DFT results

When the reaction Ru(EtCp)(dmpd)* + O* → Ru(cyclo[C(CH2CH2)CHCHCHCH])(dmpd)* + OH* on Ru(10-11) (dmpd: 2,4-dimethylpentadienyl) is calculated with harmonic transition-state theory on r2SCAN+rVV10//rev-vdW-DF2 (remark: the same calculation in rev-vdW-DF2 missed its lab check on barriers; an adsorbate's ring lies on the surface, and has nearly left its metal), the log10 of the backward rate constant in s⁻¹ (300 °C, per site at unit coverages) is -28.1.
We ran rev-vdW-DF2 on AlI3 adsorbed on (110)-oriented, Al/Co-terminated CoAl after predeposition of 14.3 Al atoms per nm² (simulation cell of 0.91 nm² in the surface plane) (remark: this method missed its lab check on clean surfaces) and found that its adsorption energy (negative if bound) is -2.75 eV.